| Compound | Case | Theory | Remark | ¹⁷O quadrupole coupling constant (C_Q) [MHz] |
|---|---|---|---|---|
| amorphous indium zinc oxide with an atomic In:Zn ratio of 1:1 | O atom (bonded to 2 In and 2 Zn at 2.07 to 2.18 Å), non-defective cell, melt-quench realization 4 | LAK on r2SCAN geometries | such values missed their lab check; a learned potential made the glass | -3.26 |